DFT results

| formula | system | functional | remark | result |
|---|---|---|---|---|
| amorphous-phase In2O3 | In atom (bonded to 6 O at 2.06 to 2.64 Å), defect-free, quenched sample 5 | r²SCAN | such values missed their lab check, which had only other elements; a learned potential made the glass | quadrupole coupling C_Q of ¹¹⁵In -349 MHz; field-gradient asymmetry η 0.05 |
| amorphous InGaZnO_x (In/Ga/Zn molar ratio 4/1/1) | In atom (bonded to 6 O; 2.90 Å from the defect) at an O vacancy with one H 3.5 Å away (charge -1; as H on metal; the missing O was bonded to 2 In and 1 Ga; the metals nearest to the vacant site are In at 1.7 Å, In at 1.8 Å, In at 2.1 Å, In at 3.0 Å and In at 3.6 Å) | HSE06 on r2SCAN geometries | such values missed their lab check, which had only other elements; a learned potential made the glass; it may ionize in a larger cell; metals trap two of the electrons, and in HSE06 such forms are almost never as stable as charge +1; the sign means little, as η is near 1 | quadrupole coupling C_Q of ¹¹⁵In 145 MHz |
| amorphous InGaZnO_x (In/Ga/Zn molar ratio 10/1/1) | In atom (bonded to 5 O; 3.24 Å from the defect) at interstitial H (charge +1; as a hydroxyl; nearest metals In at 2.7 Å, In at 2.7 Å, In at 2.7 Å, In at 3.2 Å and In at 3.2 Å) | LAK on r2SCAN geometries | such values missed their lab check, which had only other elements; a learned potential made the glass; the structure isn't a minimum in HSE06 | quadrupole coupling C_Q of ¹¹⁵In 248 MHz |
| a-InGaZnO4 model prepared by cooling at 270 K/ps | In atom (with a share of the trapped electrons; neighbours O at 2.10, 2.13, 2.26 and 2.47 Å; nearest metal In at 2.75 Å; 2.95 Å from the defect) at interstitial H (charge -1; as a hydroxyl; nearest metals Zn at 2.3 Å, Zn at 2.4 Å, In at 3.0 Å, Ga at 3.0 Å and In at 3.0 Å) | HSE06 on r2SCAN geometries | such values missed their lab check, which had only other elements; a learned potential made the glass; metals trap two of the electrons, and in HSE06 such forms are almost never as stable as charge +1 | quadrupole coupling C_Q of ¹¹⁵In -373 MHz; field-gradient asymmetry η 0.65 |
| amorphous InGaZnO_x (In/Ga/Zn molar ratio 2/3/1) | In atom (bonded to 6 O; 3.99 Å from the defect) at an O vacancy holding one H (charge +1; as H on metal; the missing O was bonded to 2 In and 2 Ga; nearest metals Ga at 1.9 Å, Ga at 2.2 Å, In at 2.4 Å, In at 2.4 Å and Zn at 3.5 Å) | HSE06 on r2SCAN geometries | such values missed their lab check, which had only other elements; a learned potential made the glass; the sign means little, as η is near 1 | quadrupole coupling C_Q of ¹¹⁵In 137 MHz |
| amorphous In-Zn oxide (In:Zn = 2:1) | In atom (bonded to 5 O and 1 H; to 6 O without the defect; 2.05 Å from the defect) at an O vacancy holding one H (charge -1; as H on metal; the missing O was bonded to 4 In; nearest metals In at 2.0 Å, In at 2.2 Å, In at 2.3 Å, In at 2.6 Å and Zn at 3.5 Å) | LAK on r2SCAN geometries | such values missed their lab check, which had only other elements; a learned potential made the glass; it may ionize in a larger cell; metals trap two of the electrons, and in HSE06 such forms are almost never as stable as charge +1 | quadrupole coupling C_Q of ¹¹⁵In -102 MHz |
| amorphous In-Zn oxide (In:Zn = 5:1) | In atom (bonded to 5 O; 3.15 Å from the defect) at interstitial H (charge +1; as a hydroxyl; nearest metals In at 2.6 Å, In at 2.8 Å, In at 2.9 Å, In at 2.9 Å and In at 3.1 Å) | LAK on r2SCAN geometries | such values missed their lab check, which had only other elements; a learned potential made the glass | quadrupole coupling C_Q of ¹¹⁵In -191 MHz |
| amorphous indium-gallium oxide (1:5 In:Ga) | In atom (bonded to 6 O; 3.99 Å from the defect) at an O vacancy (charge +2; the missing O was bonded to 3 Ga; nearest metals Ga at 1.7 Å, Ga at 2.1 Å, Ga at 2.2 Å, Ga at 2.5 Å and Ga at 3.3 Å) | r²SCAN | such values missed their lab check, which had only other elements; a learned potential made the glass | quadrupole coupling C_Q of ¹¹⁵In -235 MHz; field-gradient asymmetry η 0.50 |
| amorphous InGaZnO_x (In/Ga/Zn molar ratio 3/1/1) | In atom (bonded to 4 O and 1 H; to 5 O without the defect; 1.99 Å from the defect) at an O vacancy holding one H (charge +1; as H on metal; the missing O was bonded to 2 In and 1 Ga; nearest metals Ga at 1.8 Å, In at 2.1 Å, In at 2.6 Å, In at 3.2 Å and In at 3.7 Å) | LAK on r2SCAN geometries | such values missed their lab check, which had only other elements; a learned potential made the glass | quadrupole coupling C_Q of ¹¹⁵In -290 MHz |
| amorphous InGaZnO_x (In/Ga/Zn molar ratio 1/2/1) | In atom (bonded to 5 O; 3.93 Å from the defect) at an O vacancy with one H 2.3 Å away (charge -1; as H on metal; the missing O was bonded to 1 In, 2 Ga and 1 Zn; the metals nearest to the vacant site are Ga at 1.6 Å, In at 1.7 Å, Ga at 2.5 Å, Zn at 2.6 Å and In at 3.7 Å) | r²SCAN | such values missed their lab check, which had only other elements; a learned potential made the glass; metals trap two of the electrons, and in HSE06 such forms are almost never as stable as charge +1 | quadrupole coupling C_Q of ¹¹⁵In -270 MHz; field-gradient asymmetry η 0.22 |
| amorphous indium-gallium oxide (2:1 In:Ga) | In atom (bonded to 5 O at 2.05 to 2.41 Å), defect-free, quenched sample 5 | HSE06 on r2SCAN geometries | such values missed their lab check, which had only other elements; a learned potential made the glass | quadrupole coupling C_Q of ¹¹⁵In 326 MHz |
| amorphous InGaZnO_x (In/Ga/Zn molar ratio 2/1/2) | In atom (bonded to 6 O; 3.72 Å from the defect) at an O vacancy (charge 0; the missing O was bonded to 2 In and 1 Ga; nearest metals In at 1.5 Å, In at 2.0 Å, Ga at 2.1 Å, Ga at 3.2 Å and Zn at 3.4 Å) | HSE06 on r2SCAN geometries | such values missed their lab check, which had only other elements; a learned potential made the glass | quadrupole coupling C_Q of ¹¹⁵In -143 MHz |